Simulation summary

InGaZnO4 (amorphous, low density, 5.24 g/cm³), Zn atom (bonded to 5 O; 3.65 Å from the defect) at an O vacancy (charge 0; the missing O was bonded to 2 Ga and 2 Zn; nearest metals Ga at 1.5 Å, Ga at 1.6 Å, Zn at 2.5 Å, Zn at 3.3 Å and Zn at 3.6 Å) by r2SCAN (remark: such values missed their lab check; a learned potential made the glass) → C_Q (e²qQ/h) of ⁶⁷Zn 8.6 MHz, electric field gradient asymmetry parameter 0.21